## aqueous cleavage of the Ga-O bond of Ga(OH)2(H2O)-OIn(OH)2(H2O) (a cluster model of an oxide of In, Ga, Zn or Sn, such as IGZO or ITO) by H2O2 (keeping its O-O bond), 3 extra explicit H2O, [etchant] = 1 M, incoming ligand coordinates to the metal first
LC-ωPBE-D3(BJ)/SMD//B3LYP-D4 results
remark: this method missed its lab check; the change with temperature is unreliable; the metal has fewer neighbors than in many solids, so may react far more easily than its film; the metal may hold too few waters; ωB97M-V's barriers on metals are below measured ones; forms with a further bridge, which can be much lower, were left out
log10 of the Eyring rate per bond in s⁻¹ (80 °C, 1 mol/L of etchant): 6.2

## the gas-phase reaction [AlMe2F]2 → 2 AlMe2F
a collision-limit estimate on CCSD(T)//PBE0-D3(BJ) results
remark: not checked against measurements
log10 of an upper bound on the high-pressure rate constant in s⁻¹ (200 °C): 0.2
log10 of an upper bound on the high-pressure rate constant in s⁻¹ (300 °C): 3.7
log10 of an upper bound on the high-pressure rate constant in s⁻¹ (400 °C): 6.2

## Ti<sub>2</sub>SnC MAX phase
r2SCAN + spin-orbit coupling results
remark: not checked against measurements
electron-phonon coupling constant λ: 0.266
transport electron-phonon coupling constant λ_tr (along a): 0.301
transport electron-phonon coupling constant λ_tr (along c): 0.300
logarithmic average phonon energy ω_log: 28.7 meV

## the reaction Al(N(CH3)2)(hfac)* → Al(N(CH3)2)* + hfac* on Al-terminated θ-CuAl2(001), hfac: hexafluoroacetylacetonate
r2SCAN+rVV10//rev-vdW-DF2 results
remark: this method puts whole depositions too far uphill; the surface itself rearranges
reaction energy (each species adsorbed separately): 0.50 eV

## amorphous InGaZnO4, metal with a share of the trapped electrons at interstitial H (charge -1; with two electrons trapped on metals)
r2SCAN results
remark: such values missed their lab check; a learned potential made the glass; some sites may ionize in a larger cell; some sites aren't minima in HSE06; most sites include a lasting rearrangement of the glass; most sites are probably less stable than at charge +1
size of the quadrupole coupling C_Q of ⁶⁷Zn (mean over 23 sites where that is Zn): 22.7 MHz
size of the quadrupole coupling C_Q of ⁶⁷Zn (lowest of 23 sites where that is Zn): 12.1 MHz
size of the quadrupole coupling C_Q of ⁶⁷Zn (highest of 23 sites where that is Zn): 47.0 MHz
scatter (1σ) of the size of the quadrupole coupling C_Q of ⁶⁷Zn (over 23 sites where that is Zn): 8.7 MHz
size of the quadrupole coupling C_Q of ⁶⁷Zn (mean over the 19 sites where it's bonded to 3 O): 22.8 MHz
size of the quadrupole coupling C_Q of ⁶⁷Zn (mean over the 3 sites where it's bonded to 4 O): 15.9 MHz

## gas-phase dissociative ionization e⁻ + SiH2MeCl → SiHMeCl + H⁺ + 2 e⁻
PBE0-D3(BJ)//ωB97X-D3(BJ) results
remark: not checked against measurements
thermochemical threshold energy at 0 K: 17.36 eV

## reaction Hf(N(CH3)2)2* → Hf(CH3NCH2)(N(CH3)2)* + H* on Hf/N-terminated HfN(100)
harmonic transition-state theory on optB88-vdW//rev-vdW-DF2 results
remark: the same calculation in rev-vdW-DF2 missed its lab check on barriers; the program warned about an electronic state; the barrier may be too low, as DFT didn't follow the whole path
log10 of the forward rate constant in s⁻¹ (200 °C): 7.4
log10 of the forward rate constant in s⁻¹ (300 °C): 8.3
log10 of the forward rate constant in s⁻¹ (400 °C): 9.0
log10 of the backward rate constant in s⁻¹ (300 °C, per site at unit coverages): 6.2

## Mo(CO)(ads) → Mo(ads) + CO(ads) on Mo(321)
harmonic transition-state theory on rev-vdW-DF2 results
remark: this method missed its lab check on barriers
log10 of the forward rate constant in s⁻¹ (200 °C): 8.0
log10 of the forward rate constant in s⁻¹ (300 °C): 9.0
log10 of the forward rate constant in s⁻¹ (400 °C): 9.6
log10 of the backward rate constant in s⁻¹ (300 °C, per site at unit coverages): 10.2